formula  system  theory  remark  first-neighbour distance of the Ni atom [Å]
an extra Ni atom in hydrogenated amorphous carbon (a-C:H) with 36% H  charge +1, mean over cells' lowest sites  r²SCAN  this method missed its lab check; the glass is a bond-switching model  1.94